Calculated properties

Hf2AsTe2 in R-3m / r²SCAN+rVV10 / layer strain when freed 0.0 % / layer spacing in the crystal 9.91 Å / shortest contact between layers 3.98 Å
orthorhombic AlOCl (aluminum oxide chloride) in No. 29 / r²SCAN+rVV10 / layer strain when freed 0.0 % / layer spacing in the crystal 8.15 Å / shortest contact between layers 3.63 Å
rhombohedral MnGe2Se4 in No. 166 / r²SCAN+rVV10 / layer strain when freed 0.0 % / layer spacing in the crystal 12.79 Å / shortest contact between layers 3.77 Å
monoclinic TiTaSe4 in No. 12 / r²SCAN+rVV10 / layer strain when freed 0.0 % / layer spacing in the crystal 6.19 Å / shortest contact between layers 3.63 Å
tetragonal RuS (ruthenium monosulfide) in No. 129 / r²SCAN+rVV10 / layer strain when freed -0.4 % / layer spacing in the crystal 4.79 Å / shortest contact between layers 3.60 Å
trigonal TiTe2 (titanium ditelluride) in No. 164 / r²SCAN+rVV10 / layer strain when freed -0.5 % / layer spacing in the crystal 6.62 Å / shortest contact between layers 3.89 Å
trigonal TiTeSe in No. 156 / r²SCAN+rVV10 / layer strain when freed 0.0 % / layer spacing in the crystal 6.43 Å / shortest contact between layers 3.84 Å
trigonal Ni2Te in No. 164 / r²SCAN+rVV10 / layer strain when freed 0.0 % / layer spacing in the crystal 7.43 Å / shortest contact between layers 3.90 Å